DFT results

Na-doped ZnTe (F-43m, 2.8×10²⁰ cm⁻³, 1.56% of Zn sites substituted), regular array of uncharged dopant atoms, r2SCAN+rVV10-optimized cell of the undoped host, spin-orbit effects omitted | TASK on r²SCAN geometries (remark: not checked against measurements) | calculated energy gap of the pure host crystal 2.624 eV
cubic SrTiO3 (Pm-3m) with a 4.17% H fraction on the O sublattice (2.1×10²¹ cm⁻³), periodically doped with neutral impurities, r2SCAN cell parameters from before doping, excluding SOC | r2SCAN (remark: not checked against measurements) | calculated energy gap of the pure host crystal 2.279 eV
Tc-doped 2H-MoSe2 (P63/mmc) with 4.17% of Mo sites substituted (6.7×10²⁰ cm⁻³), no SOC, bulk layered, periodic neutral dopants at the undoped r2SCAN+rVV10 lattice constants, mm2 site | r²SCAN on r²SCAN+rVV10 geometries (remark: not checked against measurements) | calculated energy gap of the pure host crystal 0.998 eV
3.0×10²¹ cm⁻³ Zn-doped SiC (polytype 4H, P63mc, Si-site dopant fraction 6.25%), periodic supercell, dopant charge state q = 0, h site next to 4 C, undoped r2SCAN cell parameters, site point group 3m, SOC not included | HSE06 on r²SCAN geometries (remark: not checked against measurements) | calculated energy gap of the pure host crystal 3.137 eV
GaN (P63mc) with Hf on 1.39% of the Ga sites (6.1×10²⁰ cm⁻³), periodic array of neutral dopants, at the undoped r2SCAN lattice, no spin-orbit coupling | LAK on r²SCAN geometries (remark: not checked against measurements) | calculated energy gap of the pure host crystal 2.699 eV
Al-doped InP (F-43m, 6.1×10²⁰ cm⁻³, 3.12% of In sites substituted), regular array of uncharged dopant atoms, r2SCAN+rVV10-optimized cell of the undoped host, spin-orbit effects omitted | r2SCAN (remark: not checked against measurements) | calculated energy gap of the pure host crystal 1.076 eV | energy separation of filled and empty bands in the doped crystal at the calculated k-points 1.107 eV
heavily Se-doped Si3Ge (P-4m2) with 2.08% substitution on the Si sublattice (7.5×10²⁰ cm⁻³), ordered-alloy crystal, periodically repeated neutral dopant, C2v site next to 2 Si and 2 Ge, fixed undoped r2SCAN cell, no spin–orbit coupling | LAK on r²SCAN geometries (remark: not checked against measurements) | calculated energy gap of the pure host crystal 0.929 eV
MgZnO2 (Pmc21) with Sb on 12.5% of the Mg sites (2.6×10²¹ cm⁻³), ordered alloy, periodic array of neutral dopants, at the undoped r2SCAN lattice, site symmetry m, no spin-orbit coupling | LAK on r²SCAN geometries (remark: not checked against measurements) | calculated energy gap of the pure host crystal 2.852 eV